Within r2SCAN on r2SCAN+rVV10 geometries, a surface F atom (bonded to Hf; accepting an H bond from F; 1.5 Å below the adsorbate-free surface's top heavy atom) beside intact adsorbed HF on amorphous HfO2 surface with F at an areal density of 6.7 atoms/nm² (0.84 nm⁻² coverage) (remark: one small patch, and a learned potential made the glass; the surface is metastable, as it has a lower form; at best metastable, as a reacted form is lower; a bond of the surface opens) is found to have a Bader charge of F (ground state) of -0.75 e and a Bader charge of F (with the core hole, counting its charge) of 0.02 e.

Within r2SCAN+rVV10, the reaction Te(C2H5)2(g) → TeC2H5* + C2H5* (dissociative adsorption; TeC2H5 goes to the Ga atom and C2H5 to the As atom) at two bonded surface atoms (bare Ga and bare As) on bare GaAs(110) (surface cell area 1.35 nm²) is found to have a Bader charge of the reacting As atom at the transition state of -0.62 e, a Bader charge of the reacting Ga atom at the transition state of 0.69 e, a Bader charge of the reacting Te atom at the transition state of 0.04 e and a Bader charge of the reacting C atom at the transition state of -0.08 e.